{"formula": "tungsten", "sg": "Im3̄m", "case": "free-standing (110) slab, 2.24 nm thick,, conduction along [11̄1̄] at 300 K, 10 atomic planes thick", "xc": "PBEsol on rescaled r²SCAN geometries", "remark": "not checked against measurements", "ballistic conductance per width (Fermi level shifted by -0.2 eV) [G₀/nm]": 28.2, "ballistic conductance per width (Fermi level shifted by -0.1 eV) [G₀/nm]": 28.7, "ballistic conductance per width (Fermi level shifted by +0.1 eV) [G₀/nm]": 33.3, "ballistic conductance per width (Fermi level shifted by +0.2 eV) [G₀/nm]": 35.6}
{"formula": "osmium", "sg": "P6₃/mmc", "case": "free-standing (101̄0) slab, 0.71 nm thick,, 6 atomic layers thick, both Os surface layers 0.79 Å above the subsurface layer as cut, current in the [0001] direction at 300 K", "xc": "DFT-r2SCAN", "remark": "not checked against measurements; magnetic here, unlike the bulk, perhaps spuriously; functionals differ widely on its moments", "ballistic conductance per width (Fermi level shifted by -0.2 eV) [G₀/nm]": 11.7, "ballistic conductance per width (Fermi level shifted by -0.1 eV) [G₀/nm]": 12.0, "ballistic conductance per width (Fermi level shifted by +0.1 eV) [G₀/nm]": 10.5, "ballistic conductance per width (Fermi level shifted by +0.2 eV) [G₀/nm]": 9.95}
{"formula": "TiSi2", "sg": "Cmcm", "case": "free-standing 0.53 nm thick (001) film, 3 atomic layers, 300 K, current along [1-10]", "xc": "PBEsol on rescaled r²SCAN geometries", "remark": "not checked against measurements", "ballistic conductance per width (Fermi level shifted by -0.2 eV) [G₀/nm]": 4.58, "ballistic conductance per width (Fermi level shifted by -0.1 eV) [G₀/nm]": 4.58, "ballistic conductance per width (Fermi level shifted by +0.1 eV) [G₀/nm]": 4.69, "ballistic conductance per width (Fermi level shifted by +0.2 eV) [G₀/nm]": 4.76}
{"formula": "NiSi", "sg": "Pnma", "case": "free-standing 3.06 nm thick (001) film, 44 atomic layers, both faces Si-terminated and cut 0.59 Å above the next Ni layer, 300 K, current along [100]", "xc": "RPBE on rescaled r²SCAN geometries", "remark": "not checked against measurements; a slightly lower magnetic state may exist", "ballistic conductance per width [G₀/nm]": 21.1, "ballistic conductance per cross-sectional area [×10¹⁵ S/m²]": 0.524, "ratio to the bulk's ballistic conductance per area": 0.822, "ratio to the bulk's conductivity (at the same constant relaxation time)": 0.686}
{"formula": "scandium trialuminide", "sg": "Pm3̄m", "case": "free-standing (100) slab, 1.84 nm thick,, 9 atomic layers, Al-terminated on both sides, T = 300 K, transport along [010]", "xc": "PBEsol on rescaled r²SCAN geometries", "remark": "not checked against measurements", "ballistic conductance per width (Fermi level shifted by -0.2 eV) [G₀/nm]": 13.6, "ballistic conductance per width (Fermi level shifted by -0.1 eV) [G₀/nm]": 12.8, "ballistic conductance per width (Fermi level shifted by +0.1 eV) [G₀/nm]": 10.7, "ballistic conductance per width (Fermi level shifted by +0.2 eV) [G₀/nm]": 11.0}
{"formula": "aluminum", "sg": "Fm3̄m", "case": "free-standing (111) slab, 0.69 nm thick,, 3 layers of atoms, upper face decorated with ordered fluorine adatoms (7.3 nm⁻²), J ∥ [101̄], T = 300 K", "xc": "PBEsol on rescaled r²SCAN geometries", "remark": "not checked against measurements; partly reconstructed from the ideal cut", "ballistic conductance per width (Fermi level shifted by -0.2 eV) [G₀/nm]": 13.1, "ballistic conductance per width (Fermi level shifted by -0.1 eV) [G₀/nm]": 13.5, "ballistic conductance per width (Fermi level shifted by +0.1 eV) [G₀/nm]": 14.0, "ballistic conductance per width (Fermi level shifted by +0.2 eV) [G₀/nm]": 14.3}
{"formula": "IrAl", "sg": "Pm3̄m", "case": "free-standing (110) slab, 2.33 nm thick,, conduction along [001] at 300 K, 11 atomic planes thick", "xc": "PBEsol on rescaled r²SCAN geometries", "remark": "not checked against measurements", "ballistic conductance per width (Fermi level shifted by -0.2 eV) [G₀/nm]": 15.0, "ballistic conductance per width (Fermi level shifted by -0.1 eV) [G₀/nm]": 13.8, "ballistic conductance per width (Fermi level shifted by +0.1 eV) [G₀/nm]": 13.0, "ballistic conductance per width (Fermi level shifted by +0.2 eV) [G₀/nm]": 13.3}
{"formula": "iridium", "sg": "Fm3̄m", "case": "free-standing (110) slab, 1.09 nm thick,, 8 layers of atoms, upper face decorated with ordered hydrogen adatoms (9.5 nm⁻²), J ∥ [001], T = 300 K", "xc": "RPBE on rescaled r²SCAN geometries", "remark": "not checked against measurements", "ballistic conductance per width [G₀/nm]": 14.8, "ballistic conductance per cross-sectional area [×10¹⁵ S/m²]": 1.04, "ratio to the bulk's ballistic conductance per area": 0.520, "ratio to the bulk's conductivity (at the same constant relaxation time)": 0.243}
{"formula": "rhodium metal", "sg": "Fm3̄m", "case": "free-standing (111) slab, 1.76 nm thick,, conduction along [12̄1] at 300 K, 8 atomic planes thick", "xc": "PBEsol on rescaled r²SCAN geometries", "remark": "not checked against measurements; the relaxation wasn't fully converged; functionals differ widely on its moments", "ballistic conductance per width (Fermi level shifted by -0.2 eV) [G₀/nm]": 45.0, "ballistic conductance per width (Fermi level shifted by -0.1 eV) [G₀/nm]": 41.2, "ballistic conductance per width (Fermi level shifted by +0.1 eV) [G₀/nm]": 41.6, "ballistic conductance per width (Fermi level shifted by +0.2 eV) [G₀/nm]": 41.4}
{"formula": "titanium mononitride", "sg": "Fm3̄m", "case": "free-standing (100) slab, 0.21 nm thick,, 1-atomic-layer slab, [011] transport direction, 300 K", "xc": "RPBE on rescaled r²SCAN geometries", "remark": "not checked against measurements", "ballistic conductance per width (Fermi level shifted by -0.2 eV) [G₀/nm]": 2.63, "ballistic conductance per width (Fermi level shifted by -0.1 eV) [G₀/nm]": 2.96, "ballistic conductance per width (Fermi level shifted by +0.1 eV) [G₀/nm]": 2.85, "ballistic conductance per width (Fermi level shifted by +0.2 eV) [G₀/nm]": 2.72}
{"formula": "RuAl", "sg": "Pm-3m", "case": "free-standing 1.05 nm thick (110) film, 5 atomic layers, 300 K, current along [001]", "xc": "RPBE on rescaled r²SCAN geometries", "remark": "not checked against measurements; functionals differ widely on its moments", "ballistic conductance per width (Fermi level shifted by -0.2 eV) [G₀/nm]": 16.8, "ballistic conductance per width (Fermi level shifted by -0.1 eV) [G₀/nm]": 16.4, "ballistic conductance per width (Fermi level shifted by +0.1 eV) [G₀/nm]": 14.7, "ballistic conductance per width (Fermi level shifted by +0.2 eV) [G₀/nm]": 12.7}
{"formula": "cobalt aluminide", "sg": "Pm3̄m", "case": "free-standing (110) slab, 1.2 nm thick,, 6 layers of atoms, upper face decorated with ordered oxygen adatoms (8.9 nm⁻²), J ∥ [11̄0], T = 300 K", "xc": "RPBE on rescaled PBEsol geometries", "remark": "not checked against measurements", "ballistic conductance per width [G₀/nm]": 4.44, "ballistic conductance per cross-sectional area [×10¹⁵ S/m²]": 0.282, "ratio to the bulk's ballistic conductance per area": 0.674, "ratio to the bulk's conductivity (at the same constant relaxation time)": 0.358, "ratio to the clean film's ballistic conductance (along the same crystal direction)": 0.687}
{"formula": "molybdenum phosphide", "sg": "P6̄m2", "case": "free-standing (0001) slab, 3.02 nm thick,, 19 atomic layers, Mo-terminated on both sides, T = 300 K, transport along [11̄00]", "xc": "DFT-r2SCAN", "remark": "not checked against measurements", "ballistic conductance per width [G₀/nm]": 22.6, "ballistic conductance per cross-sectional area [×10¹⁵ S/m²]": 0.580, "ratio to the bulk's ballistic conductance per area": 0.977, "ratio to the bulk's conductivity (at the same constant relaxation time)": 0.687}
{"formula": "ruthenium metal", "sg": "P6₃/mmc", "case": "free-standing (0001) slab, 0.43 nm thick,, conduction along [11̄00] at 300 K, 2 atomic planes thick", "xc": "DFT-r2SCAN", "remark": "not checked against measurements", "ballistic conductance per width (Fermi level shifted by -0.2 eV) [G₀/nm]": 9.66, "ballistic conductance per width (Fermi level shifted by -0.1 eV) [G₀/nm]": 9.56, "ballistic conductance per width (Fermi level shifted by +0.1 eV) [G₀/nm]": 9.09, "ballistic conductance per width (Fermi level shifted by +0.2 eV) [G₀/nm]": 11.7}
{"formula": "niobium arsenide", "sg": "I4₁md", "case": "free-standing (001) slab, 1.77 nm thick,, 12-atomic-layer asymmetric slab, ordered O adsorption on the Nb-terminated top side at 8.3 × 10¹⁴ atoms/cm², 300 K, conduction along the high-conductance in-plane <100> axis", "xc": "RPBE on rescaled r²SCAN geometries", "remark": "not checked against measurements", "ballistic conductance per width [G₀/nm]": 5.46, "ballistic conductance per cross-sectional area [×10¹⁵ S/m²]": 0.238, "ratio to the bulk's ballistic conductance per area": 4.44, "ratio to the bulk's conductivity (at the same constant relaxation time)": 4.06, "ratio to the clean film's ballistic conductance (along the same crystal direction)": 0.882}
{"formula": "molybdenum disilicide", "sg": "I4/mmm", "case": "free-standing (101) slab, 1.19 nm thick,, 12 atomic layers thick, terminated on each side by Si 0.99 Å above the next Mo plane before relaxation, current in the [010] direction at 300 K", "xc": "RPBE on rescaled r²SCAN geometries", "remark": "not checked against measurements", "ballistic conductance per width (Fermi level shifted by -0.2 eV) [G₀/nm]": 8.54, "ballistic conductance per width (Fermi level shifted by -0.1 eV) [G₀/nm]": 8.21, "ballistic conductance per width (Fermi level shifted by +0.1 eV) [G₀/nm]": 6.33, "ballistic conductance per width (Fermi level shifted by +0.2 eV) [G₀/nm]": 5.11}
{"formula": "copper", "sg": "Fm3̄m", "case": "free-standing (110) slab, 4.05 nm thick,, conduction along [11̄0] at 300 K, 32 atomic planes thick", "xc": "PBEsol on rescaled r²SCAN geometries", "remark": "not checked against measurements", "ballistic conductance per width (Fermi level shifted by -0.2 eV) [G₀/nm]": 60.1, "ballistic conductance per width (Fermi level shifted by -0.1 eV) [G₀/nm]": 60.0, "ballistic conductance per width (Fermi level shifted by +0.1 eV) [G₀/nm]": 61.6, "ballistic conductance per width (Fermi level shifted by +0.2 eV) [G₀/nm]": 62.1}
{"formula": "molybdenum", "sg": "Im3̄m", "case": "free-standing (100) slab, 0.95 nm thick,, conduction along [001] at 300 K, 6 atomic planes thick", "xc": "PBEsol on rescaled r²SCAN geometries", "remark": "not checked against measurements", "ballistic conductance per width [G₀/nm]": 11.9, "ballistic conductance per cross-sectional area [×10¹⁵ S/m²]": 0.984, "ratio to the bulk's ballistic conductance per area": 0.750, "ratio to the bulk's conductivity (at the same constant relaxation time)": 0.409}
{"formula": "CoSi2", "sg": "Fm-3m", "case": "free-standing 0.75 nm thick (110) film, 4 atomic layers, with 5 F atoms/nm² adsorbed in an ordered layer on the top face, 300 K, current along [1-10]", "xc": "RPBE on rescaled r²SCAN geometries", "remark": "not checked against measurements", "ballistic conductance per width [G₀/nm]": 5.52, "ballistic conductance per cross-sectional area [×10¹⁵ S/m²]": 0.561, "ratio to the bulk's ballistic conductance per area": 0.717, "ratio to the bulk's conductivity (at the same constant relaxation time)": 0.395, "ratio to the clean film's ballistic conductance (along the same crystal direction)": 0.770}
{"formula": "elemental silver", "sg": "Fm3̄m", "case": "free-standing (110) slab, 0.73 nm thick,, conduction along [001] at 300 K, 5 atomic planes thick", "xc": "DFT-r2SCAN", "remark": "not checked against measurements", "ballistic conductance per width [G₀/nm]": 7.48, "ballistic conductance per cross-sectional area [×10¹⁵ S/m²]": 0.799, "ratio to the bulk's ballistic conductance per area": 0.933, "ratio to the bulk's conductivity (at the same constant relaxation time)": 0.786}
{"formula": "niobium metal", "sg": "Im3̄m", "case": "free-standing (110) slab, 0.94 nm thick,, conduction along [11̄1̄] at 300 K, 4 atomic planes thick", "xc": "PBEsol on rescaled r²SCAN geometries", "remark": "not checked against measurements", "ballistic conductance per width (Fermi level shifted by -0.2 eV) [G₀/nm]": 19.0, "ballistic conductance per width (Fermi level shifted by -0.1 eV) [G₀/nm]": 17.9, "ballistic conductance per width (Fermi level shifted by +0.1 eV) [G₀/nm]": 15.4, "ballistic conductance per width (Fermi level shifted by +0.2 eV) [G₀/nm]": 15.3}
{"formula": "Mo₃Al", "sg": "Pm3̄n", "case": "free-standing (100) slab, 0.43 nm thick,, 3 atomic planes ending in Al/Mo at each surface, along whichever <100> direction in the film plane conducts better, 300 K", "xc": "RPBE on rescaled r²SCAN geometries", "remark": "not checked against measurements; functionals differ widely on its moments", "ballistic conductance per width [G₀/nm]": 4.98, "ballistic conductance per cross-sectional area [×10¹⁵ S/m²]": 0.884, "ratio to the bulk's ballistic conductance per area": 1.57, "ratio to the bulk's conductivity (at the same constant relaxation time)": 1.30}
{"formula": "tungsten carbide", "sg": "P6̄m2", "case": "free-standing (101̄0) slab, 0.51 nm thick,, thickness: 4 atomic layers, surfaces: nonequivalent, top termination: C, temperature: 300 K, current direction: [0001]", "xc": "RPBE on rescaled r²SCAN geometries", "remark": "not checked against measurements; functionals differ widely on its moments", "ballistic conductance per width (Fermi level shifted by -0.2 eV) [G₀/nm]": 7.16, "ballistic conductance per width (Fermi level shifted by -0.1 eV) [G₀/nm]": 7.70, "ballistic conductance per width (Fermi level shifted by +0.1 eV) [G₀/nm]": 7.74, "ballistic conductance per width (Fermi level shifted by +0.2 eV) [G₀/nm]": 7.13}
{"formula": "rhodium aluminide", "sg": "Pm3̄m", "case": "free-standing (110) slab, 1.05 nm thick,, 5 layers of atoms, upper face decorated with ordered fluorine adatoms (8 nm⁻²), J ∥ [001], T = 300 K", "xc": "PBEsol on rescaled r²SCAN geometries", "remark": "not checked against measurements", "ballistic conductance per width [G₀/nm]": 8.13, "ballistic conductance per cross-sectional area [×10¹⁵ S/m²]": 0.599, "ratio to the bulk's ballistic conductance per area": 1.24, "ratio to the bulk's conductivity (at the same constant relaxation time)": 0.852, "ratio to the clean film's ballistic conductance (along the same crystal direction)": 0.890}
{"formula": "PtAl", "sg": "P2₁3", "case": "free-standing (100) slab, 0.98 nm thick,, thickness: 8 atomic layers, termination on both faces: Al/Pt cut 0.92 Å above the next Al/Pt layer, temperature: 300 K, current direction: more conductive in-plane <100>", "xc": "DFT-r2SCAN", "remark": "not checked against measurements", "ballistic conductance per width [G₀/nm]": 5.30, "ballistic conductance per cross-sectional area [×10¹⁵ S/m²]": 0.421, "ratio to the bulk's ballistic conductance per area": 2.08, "ratio to the bulk's conductivity (at the same constant relaxation time)": 1.95}
{"formula": "CoSi", "sg": "P213", "case": "free-standing 1.1 nm thick (100) film, 20 atomic layers, both faces Co/Si-terminated and cut 0.87 Å above the next Co/Si layer, with 5.2 F atoms/nm² adsorbed in an ordered layer on the top face, 300 K, current along the more conductive in-plane <100> axis", "xc": "RPBE on rescaled r²SCAN geometries", "remark": "not checked against measurements; functionals differ widely on its moments", "ballistic conductance per width [G₀/nm]": 3.27, "ballistic conductance per cross-sectional area [×10¹⁵ S/m²]": 0.228, "ratio to the bulk's ballistic conductance per area": 3.02, "ratio to the bulk's conductivity (at the same constant relaxation time)": 2.08, "share of the ballistic conductance in the majority spin channel [%]": 58, "ratio to the clean film's ballistic conductance (along the same crystal direction)": 0.784}
{"formula": "NiAl", "sg": "Pm-3m", "case": "free-standing 1.86 nm thick (100) film, 13 atomic layers, both faces Al-terminated, 300 K, current along [010]", "xc": "RPBE on rescaled r²SCAN geometries", "remark": "not checked against measurements", "ballistic conductance per width (Fermi level shifted by -0.2 eV) [G₀/nm]": 23.8, "ballistic conductance per width (Fermi level shifted by -0.1 eV) [G₀/nm]": 23.0, "ballistic conductance per width (Fermi level shifted by +0.1 eV) [G₀/nm]": 24.4, "ballistic conductance per width (Fermi level shifted by +0.2 eV) [G₀/nm]": 24.1}
{"formula": "tantalum metal", "sg": "Im3̄m", "case": "free-standing (110) slab, 0.94 nm thick,, conduction along [11̄1̄] at 300 K, 4 atomic planes thick", "xc": "DFT-r2SCAN", "remark": "not checked against measurements", "ballistic conductance per width (Fermi level shifted by -0.2 eV) [G₀/nm]": 18.3, "ballistic conductance per width (Fermi level shifted by -0.1 eV) [G₀/nm]": 16.2, "ballistic conductance per width (Fermi level shifted by +0.1 eV) [G₀/nm]": 15.6, "ballistic conductance per width (Fermi level shifted by +0.2 eV) [G₀/nm]": 15.1}
{"formula": "NiSi2", "sg": "Fm-3m", "case": "free-standing 1.24 nm thick (111) film, 12 atomic layers, both faces Si-terminated and cut 0.78 Å above the next Ni layer, with 8 H atoms/nm² adsorbed in an ordered layer on the top face, 300 K, current along [1-21]", "xc": "RPBE on rescaled r²SCAN geometries", "remark": "not checked against measurements", "ballistic conductance per width (Fermi level shifted by -0.2 eV) [G₀/nm]": 8.23, "ballistic conductance per width (Fermi level shifted by -0.1 eV) [G₀/nm]": 7.83, "ballistic conductance per width (Fermi level shifted by +0.1 eV) [G₀/nm]": 8.67, "ballistic conductance per width (Fermi level shifted by +0.2 eV) [G₀/nm]": 8.96}
{"formula": "NbSi2", "sg": "P6222", "case": "free-standing 0.66 nm thick (0001) film, 3 atomic layers, 300 K, current along [11-20]", "xc": "DFT-r2SCAN", "remark": "not checked against measurements", "ballistic conductance per width (Fermi level shifted by -0.2 eV) [G₀/nm]": 5.29, "ballistic conductance per width (Fermi level shifted by -0.1 eV) [G₀/nm]": 4.08, "ballistic conductance per width (Fermi level shifted by +0.1 eV) [G₀/nm]": 5.11, "ballistic conductance per width (Fermi level shifted by +0.2 eV) [G₀/nm]": 5.06}
{"formula": "gold", "sg": "Fm3̄m", "case": "free-standing (100) slab, 3.1 nm thick,, conduction along [001] at 300 K, 15 atomic planes thick", "xc": "PBEsol + non-self-consistent spin-orbit coupling on rescaled r²SCAN geometries", "remark": "not checked against measurements", "ballistic conductance per width [G₀/nm]": 32.8, "ballistic conductance per cross-sectional area [×10¹⁵ S/m²]": 0.831, "ratio to the bulk's ballistic conductance per area": 0.941, "ratio to the bulk's conductivity (at the same constant relaxation time)": 0.910}